First-principles data

With RPA@PBEsol//r2SCAN+rVV10, we obtain for atomic O adsorbed on bare θ-TaN(0001), ending in Ta (coverage 1.12 per nm²) (remark: not checked against measurements; the surface is metastable, as it has a lower form) an adsorption energy (negative if bound) of -7.92 eV.
Calculations on the gas-phase reaction Si(OMe)4 + H2S → Si(OMe)3(SH) + MeOH with transition-state theory on PBE0-D3(BJ) (remark: not checked against measurements; the barrier from the reactants' complex may be much higher) yield a log10 of the rate per molecule in s⁻¹ under 100 Pa of the co-reactant (200 °C) of -10.9, a log10 of the rate per molecule in s⁻¹ under 100 Pa of the co-reactant (300 °C) of -8.6 and a log10 of the rate per molecule in s⁻¹ under 100 Pa of the co-reactant (400 °C) of -7.0.
With ωB97M-V/SMD//B3LYP-D4 with 12 explicit outer waters, we obtain for the aqueous equilibrium [MoO(OH)4]⁻ + Cl⁻ + H⁺ ⇌ [MoOCl(OH)3(H2O)]⁻ (remark: not checked against measurements, and ωB97M-V/SMD's mean absolute error on binding constants is 1.8 log units) a log10 of the equilibrium constant at 25 °C of 2.0 and a standard Gibbs energy of reaction at 25 °C of -11.5 kJ/mol.
With r²SCAN, we obtain for an In atom (bonded to 6 O; 3.51 Å from the defect) at an O vacancy holding one H (charge -1; as H on metal; the missing O was bonded to 2 Ga and 2 Zn; nearest metals Zn at 1.3 Å, Zn at 1.6 Å, Ga at 2.3 Å, In at 2.8 Å and Ga at 3.2 Å) in amorphous InGaZnO4 (cooled at 3 K/ps) (remark: not checked against measurements; a learned potential made the glass; it may ionize in a larger cell; metals trap two of the electrons, and in HSE06 such forms are almost never as stable as charge +1; without the cell's charged background, about 0.2 eV higher per unit of positive charge; with the core hole its sign may differ) an initial-state In 1s binding-energy shift (relative to its element's mean in the defect-free film) of -0.72 eV and an initial-state In 1s binding-energy shift (relative to the same atom without the defect) of -0.33 eV.